DFT results

P42/mnm MnF2(100) on P21/c SrBiO3(010) by r²SCAN+rVV10 with HSE06 band edges -> valence band step from the substrate to the film -1.11 eV, conduction band step from the substrate to the film 2.61 eV
La (0001) (P6_3/mmc) deposited on BaMg2Sb2 (0001) (P-3m1) by r²SCAN+rVV10 -> shortest nearest-neighbour distance across the interface 3.28 angstrom, interface dipole potential 0.14 eV
Zn (0001) on top of sinoite-structured Si2N2O (010) by r²SCAN+rVV10 with HSE06 band edges -> Schottky barrier height for electrons 4.07 eV
Au(001) on WO3(001) (monoclinic tungsten trioxide structure) by r²SCAN+rVV10 -> interface distance d_int 1.90 angstrom
3C-SiC (110) covered by TaRh3 by r²SCAN with HSE06 band edges (remark: this method failed its lab check) -> Schottky barrier height for electrons 0.79 eV, Schottky barrier height for holes 1.43 eV
CdTe (110) covered by Pt2Si by r²SCAN -> interfacial energy per unit area (γ_int) 1.05 J/m²
Pd7Se4 (010) (P2_12_12) deposited on Lu2O3 (110) (Ia-3) by r²SCAN+rVV10 (remark: this method failed a lab check: work of separation) -> interface separation energy 1.55 J/m²
Au3Zn on 4H-SiC(0001) by r²SCAN -> interfacial energy per unit area (γ_int) 1.67 J/m²